ordered Sn$_{0.25}$Ge$_{0.75}$ [P-4m2], neutral germanium monovacancy (next to 2 Ge and 2 Sn), 32-atom cell; DFT (LDA); electronic density of states near the Fermi level (within about 0.4 eV): 0.224 states/eV per atom
CoAl [P4/mmm], neutral cobalt monovacancy, under -0.5% of biaxial strain in the (001) plane, 32-atom cell; DFT-PBE (remark: doubtful: the average over energy may be far from the value at the Fermi level itself, and can even change the other way); electronic density of states near the Fermi level (within about 0.4 eV): 0.455 states/eV per atom
Ag3In [P-3m1], neutral In vacancy, 36-atom cell; DFT-PBEsol; electronic density of states near the Fermi level (within about 0.4 eV): 0.303 states/eV per atom
EuAg$_{5}$ [P6/mmm]; DFT-r2SCAN (remark: doubtful); electronic density of states near the Fermi level (within about 0.4 eV): 1.005 states/eV per atom; spin polarization ratio near the Fermi energy: 60.65 %
Ti [Cmmm], under +3% of biaxial strain in the (10-10) plane; DFT-r2SCAN; electronic density of states near the Fermi level (within about 0.4 eV): 1.036 states/eV per atom
ordered Mo$_{0.5}$W$_{0.5}$Te$_{2}$, ultrathin sheet; revPBE; electronic density of states near the Fermi level (within about 0.4 eV): 0.247 states/eV per atom
Mn$_{6}$SnBi [P-6m2], neutral manganese monovacancy (10-fold site), 24-atom cell; DFT-PBE; electronic density of states near the Fermi level (within about 0.4 eV): 0.971 states/eV per atom; spin polarization ratio near the Fermi energy: 14.40 %; total magnetic moment per cell: 31.94 μ_B; largest on-site spin moment: 2.707 μ_B
TaW$_{3}$Se$_{8}$ [Pmm2], neutral selenium monovacancy (site 3 of 4), 24-atom cell; DFT-PBEsol (remark: doubtful); electronic density of states near the Fermi level (within about 0.4 eV): 0.174 states/eV per atom
orthorhombic Cr$_{3}$C$_{2}$; DFT-PBEsol; electronic density of states near the Fermi level (within about 0.4 eV): 0.718 states/eV per atom
NbWS$_{2}$Se$_{2}$, ultrathin sheet; DFT-r2SCAN (remark: doubtful); electronic density of states near the Fermi level (within about 0.4 eV): 0.444 states/eV per atom
CaPb$_{3}$ [Pm-3m]; DFT-PBEsol (remark: doubtful); electronic density of states near the Fermi level (within about 0.4 eV): 0.452 states/eV per atom
Ti$_{4}$CSe [F222]; DFT-PBE; electronic density of states near the Fermi level (within about 0.4 eV): 0.899 states/eV per atom